AgCuCd2F8 in P-1 | r2SCAN | formation energy relative to the convex hull: 32 meV atom⁻¹ | E_coh per atom: 3.34 eV per atom | crystallographic density Dx: 5.87 g/cm^3
HfPd₄Au₂ in P1, triclinic | r2SCAN | mean Bader effective charge QB of Hf: 1.90 e | mean Bader effective charge QB of Pd: -0.29 e | mean Bader effective charge QB of Au: -0.37 e
Y₂MgSn₂ in Immm, orthorhombic | r2SCAN | worst-axis ρ0λ: 41.1 ×10⁻¹⁶ Ω m² | transport spin polarization: -3 %
Ho₂Fe₂O₇ in Fd-3m, cubic | r²SCAN+U (remark: 4f levels left out) | net magnetic moment excluding 4f moments: 8 μB per formula unit | magnetization μ₀M without 4f moments: 0.75 T | spin polarization P at EF (%, excl. 4f moments): 100
AlNSeBr₃ in P2₁/c, monoclinic | r²SCAN+rVV10 | computed bandgap energy: 2.03 eV
PbSc2S4 in Pnma | r2SCAN | Sc–S nearest-neighbor distance: 2.55 Å | Pb–S nearest-neighbor distance: 3.05 Å
PdInGa5 in P4/mmm | r2SCAN | principal EFG component Vzz at the Pd site: -1.85 ×10²¹ V/m² | EFG asymmetry parameter η at the Pd site: 0.00 | magnitude of e²qQ/h at the Pd site: 29.6 MHz | Pd NQR frequency ν_NQR (highest line): 8.87 MHz | principal EFG component Vzz at the In site: 6.75 ×10²¹ V/m² | EFG asymmetry parameter η at the In site: 0.00
KSbCl₆ in C2/c, monoclinic | HSE06 | computed smallest direct band-gap energy Eg,dir: 3.30 eV | computed energy gap including spin-orbit interaction: 3.28 eV | computed lowest direct energy gap with spin–orbit effects: 3.30 eV
Rb₃Tl₃CaCl₈ in R-3m, rhombohedral | r²SCAN+rVV10 | DOS effective mass md* of the conduction band: 0.73 mₑ | effective density of states at the conduction band edge at 300 K: 1.6e+19 per cm³ | energy distance from the lowest conduction band to the next: 0.22 eV | hole mass: 2.1 mₑ | valence-band density-of-states effective mass: 6.6 mₑ | Nv at 300 K: 4.2e+20 per cm³
Mn₄Ni₄GeSi₃ in Pm, monoclinic | r2SCAN (remark: metallic, and in good metals electrons carry most of the heat) | bulk modulus divided by modulus of rigidity: 1.80 | speed of sound (longitudinal): 6.08 km/s | vt: 3.44 km/s | mean sound velocity vm: 3.82 km/s | Debye temp.: 494 K | minimum phonon thermal conductivity: 1.4 W m-1 K-1
Na2CuSbS3 in P21/c | r2SCAN | magnitude of e²qQ/h at the Sb site: 332 MHz | Sb NQR frequency ν_NQR (highest line): 99.1 MHz
YRhZn4 in F-43m | r2SCAN | E_form: -0.52 eV per atom